AgVO8I2 [#56] (on the r2SCAN structure) was studied in G₀W₀@r2SCAN, where its calculated least direct gap equals 3.08 eV.